First-principles data

crystal & space group & system & functional & remark & result \\
\hline
Zr-Pt-Cu compound ZrPt$_2$Cu & I4/mmm & - & EAM (force field) & doubtful: it relaxed to a cell whose proportions differ from the given one's by over 8% & bulk elastic modulus 164 GPa \\
NbZrAl4 & F-43m & - & PET-OMAD-S (machine-learned potential) & - & bulk elastic modulus 117 GPa \\
BaGe$_3$Te$_4$ & Pm & - & r²SCAN-L & - & onset of the high-absorption region (α ≥ 10/μm) 1.343 eV; reflectance at 589 nm 43.32 %; optical constant n at 589 nm 4.124; extinction coefficient at 589 nm 1.688; optical constant n at 193 nm 1.095; extinction coefficient at 193 nm 1.712 \\
InGaPAs & Pmm2 & (001)-plane biaxial strain: -0.8% & r²SCAN & - & reciprocal of the direction-averaged inverse hole effective mass 0.139 m₀; E(ε) − E(0) 1.081 meV atom⁻¹; mean in-plane stress σ$_∥$ (positive = tensile) -0.872 GPa \\
Mg4SSe2Te & C2 & - & DD-r²SCANH & - & onset of the high-absorption region (α ≥ 10/μm) 5.243 eV; reflectance at 589 nm 12.45 %; optical constant n at 589 nm 2.090; extinction coefficient at 589 nm 0.000; optical constant n at 193 nm 3.127; extinction coefficient at 193 nm 1.107 \\
Ba$_2$PbO$_2$S$_2$ & P2$_1$/m & - & PBEsol & doubtful & reciprocal of the direction-averaged inverse hole effective mass 1.151 m₀ \\
C$_2$H$_4$S$_2$ & Pna2$_1$ & strained +1.5% in shear between [010] and [100] & rVV10 & doubtful: the cell may not be fully relaxed & E(ε) − E(0) 0.031 meV atom⁻¹ \\
C5H7Br2N5 & Pnma & - & rVV10 & - & VRH shear modulus G 6.48 GPa; polycrystalline Young's modulus (Hill) 17.59 GPa; Poisson's ratio ν$_H$ in the Hill approximation 0.357 \\
magnesium beryllium selenide MgBe$_3$Se$_4$ & P$\bar{4}$3m & (001)-plane biaxial strain: -3% & rSCAN & - & average electron effective mass 0.41 m₀ \\
Cd$_4$HgSe$_2$Te$_3$ & R3m & - & HSE06 & - & average volume per atom 32.8 Å³/atom \\
lanthanum copper zinc germanide LaCuZnGe$_2$ & I$\bar{4}$m2 & same cell size and shape as SrCuZnGe$_2$ & HSE12 & - & calculated energy gap 0.00 eV \\
TaSi4C5 & P3m1 & - & PET-MAD-S 1.6 (machine-learned potential) & without LO-TO splitting & highest-frequency Γ mode without LO–TO splitting 877 cm-1 \\